Computed values

We ran r2SCAN on Hf2Mo [P4/mmm] and found that its density of states within about 0.2 eV of the Fermi energy is 1.402 states/eV per atom, its ħω_p (directional average) is 5.021 eV, its basal-plane Drude plasma energy ħω_p is 5.571 eV, its bare c-axis plasma frequency ωp,c is 3.680 eV, its ρ0λ averaged over transport directions is 7.735 10⁻¹⁶ Ω m² and its ρλ perpendicular to the c-axis is 6.098 10⁻¹⁶ Ω m². When MgIn2 [P-62m] is calculated with PBEsol (remark: doubtful), the density of states within about 0.2 eV of the Fermi energy is 0.457 states/eV per atom. When TiPtAg [P4/nmm] is calculated with LDA (VWN), the density of states within about 0.2 eV of the Fermi energy is 0.463 states/eV per atom. When NbPtAl2 [P4/mmm] is calculated with r2SCAN, the density of states within about 0.2 eV of the Fermi energy is 0.449 states/eV per atom and the average band velocity magnitude at EF is 4.555 10⁵ m/s. When Zn2SeTe [P4/mmm] is calculated with PBEsol, the density of states within about 0.2 eV of the Fermi energy is 0.402 states/eV per atom, the average band velocity magnitude at EF is 5.549 10⁵ m/s, the GH is 34.49 GPa, the E_Hill is 89.26 GPa, the c11 is 121.1 GPa and the c12 is 56.84 GPa. When ZrVAl2 [P4/mmm] (on the lattice of TiVAl2) is calculated with LDA, the density of states within about 0.2 eV of the Fermi energy is 0.605 states/eV per atom and the average band velocity magnitude at EF is 4.126 10⁵ m/s. When Zr2AgZn [P4/mmm] is calculated with PBEsol, the density of states within about 0.2 eV of the Fermi energy is 0.962 states/eV per atom and the average band velocity magnitude at EF is 3.529 10⁵ m/s. When L12 Cu3Al is calculated with LDA (VWN), the density of states within about 0.2 eV of the Fermi energy is 0.297 states/eV per atom and the average band velocity magnitude at EF is 10.62 10⁵ m/s. We ran PBEsol on Pt5Ga [P-62m] and found that its density of states within about 0.2 eV of the Fermi energy is 1.028 states/eV per atom, its GH is 48.92 GPa, its E_Hill is 138.0 GPa, its c11 is 339.9 GPa, its c12 is 228.0 GPa and its c13 is 207.6 GPa. We ran r2SCAN+SOC on MgTa2C [R-3m] and found that its density of states within about 0.2 eV of the Fermi energy is 0.362 states/eV per atom and its average band velocity magnitude at EF is 2.743 10⁵ m/s. When RuPt [P-3m1] is calculated with PBEsol, the density of states within about 0.2 eV of the Fermi energy is 1.279 states/eV per atom, the average band velocity magnitude at EF is 3.952 10⁵ m/s, the ħω_p (directional average) is 7.137 eV, the basal-plane Drude plasma energy ħω_p is 7.706 eV, the bare c-axis plasma frequency ωp,c is 5.835 eV and the ρ0λ averaged over transport directions is 4.997 10⁻¹⁶ Ω m². We ran HSE06 on PdRhIn2 [Fm-3m] and found that its density of states within about 0.2 eV of the Fermi energy is 0.391 states/eV per atom and its average band velocity magnitude at EF is 9.130 10⁵ m/s. We ran vdW-DF2 on Nb2GaC [R-3m] and found that its density of states within about 0.2 eV of the Fermi energy is 0.503 states/eV per atom, its average band velocity magnitude at EF is 4.392 10⁵ m/s and its energy per atom referenced to the R3m structure is 61.20 meV atom⁻¹. We ran PBEsol on NbIr3 [P63/mmc] and found that its density of states within about 0.2 eV of the Fermi energy is 0.347 states/eV per atom. We ran HSE06 on B11 TiAu [P4/nmm] (+2.4% uniaxial strain along [001], other dimensions held) and found that its density of states within about 0.2 eV of the Fermi energy is 0.399 states/eV per atom, its average band velocity magnitude at EF is 5.632 10⁵ m/s, its E_strain is 6.149 meV atom⁻¹ and its uniaxial stress (tension positive) is 4.631 GPa. When Nb3Ru [Immm] is calculated with r2SCAN+SOC, the density of states within about 0.2 eV of the Fermi energy is 0.584 states/eV per atom and the average band velocity magnitude at EF is 5.512 10⁵ m/s. We ran HISS on Mg3PtZn3Ge2 [P-62m] and found that its density of states within about 0.2 eV of the Fermi energy is 0.219 states/eV per atom. When Ti4N [Pm-3m] (on the lattice of Zr4N) is calculated with r2SCAN+SOC (remark: doubtful: the cells may be in different spin or electronic states, so their differences needn't come from the stated change), the density of states within about 0.2 eV of the Fermi energy is 1.008 states/eV per atom. When MoCoAl2 [P4/mmm] is calculated with r2SCAN+SOC (remark: not the ground state; doubtful), the density of states within about 0.2 eV of the Fermi energy is 0.773 states/eV per atom. We ran HSE06 on BaCaLi2Zn2 [P-3m1] and found that its density of states within about 0.2 eV of the Fermi energy is 0.673 states/eV per atom. When ScPtGa [P-62m] is calculated with HSE06, the density of states within about 0.2 eV of the Fermi energy is 0.507 states/eV per atom. When Ti2RhC [P63/mmc] is calculated with LDA, the density of states within about 0.2 eV of the Fermi energy is 0.508 states/eV per atom. We ran PBEsol on Zr3Sn [P63/mmc] and found that its density of states within about 0.2 eV of the Fermi energy is 0.841 states/eV per atom. When Cu2Al3 [I4/mmm] is calculated with optB88-vdW, the density of states within about 0.2 eV of the Fermi energy is 0.340 states/eV per atom. When Sc4InGeC2 [P-6m2] is calculated with HSE12s, the density of states within about 0.2 eV of the Fermi energy is 0.208 states/eV per atom. We ran LDA on Hf2TiSe4Te2 [P3m1] and found that its density of states within about 0.2 eV of the Fermi energy is 0.271 states/eV per atom. We ran r2SCAN+rVV10 on WMo2C3 [Amm2] and found that its density of states within about 0.2 eV of the Fermi energy is 0.177 states/eV per atom. We ran LDA on LaTiSiGe2 [I-4m2] (in the LaTiAlGe2 lattice) and found that its density of states within about 0.2 eV of the Fermi energy is 0.938 states/eV per atom. We ran r2SCAN+rVV10 on TaPd2Zn [P4/mmm] and found that its density of states within about 0.2 eV of the Fermi energy is 0.457 states/eV per atom. When AgAl3 [P2/c] is calculated with r2SCAN, the density of states within about 0.2 eV of the Fermi energy is 0.320 states/eV per atom. When V7W [I4/mmm] is calculated with HISS, the density of states within about 0.2 eV of the Fermi energy is 0.805 states/eV per atom. We ran LDA (VWN) on Ca3ZnO [Pm-3m] and found that its density of states within about 0.2 eV of the Fermi energy is 0.695 states/eV per atom.